| Formula | Symmetry | Case | Functional | Remark | Magnetic moment [μ_B/atom] | observed |
|---|---|---|---|---|---|---|
| MnFe3In4 | P4/mmm | - | r2SCAN+rVV10 | doubtful: it relaxed to a cell whose proportions differ from the given one's by over 8% | 1.47 | - |
| AuPt4Mn5 | P4/mmm | - | GGA-PBEsol | not the ground state | 2.09 | - |
| Fe3CrNb4 | P4/mmm | - | GGA-PBEsol | - | 0.27 | - |
| AlB2-type chromium diboride | - | - | HSE | - | 0.78 | - |
| Mn3Ge | P63/mmc | +2.4% uniaxial strain along [1-100], other dimensions held | GGA-PBEsol | - | 1.15 | unstrained Mn3Ge (D0_22, I4/mmm): saturation moment per atom 0.23 μB (298 K, composition Mn3.4Ge) |
| TbBa2SbO6 | Fm-3m | - | LDA | - | 0.60 | - |
| V5Ge3 | P63/mcm | +3% biaxial strain in the (0001) plane | r²SCAN | doubtful | 0.35 | - |
| InFeGaF6 | C2 | spins parallel | GGA-PBEsol | - | 0.44 | - |
| Co5Pd3 | R3m | - | OFR2 | - | 1.24 | - |
| Hf5TaVC3 | P3m1 | at 4.5 GPa | WC | - | 0.10 | - |
| Ga2CuIr2CrTi2 | Fmm2 | - | r²SCAN | - | 0.24 | - |
| orthorhombic chromium(II) iodide | - | - | B1WC | - | 1.33 | - |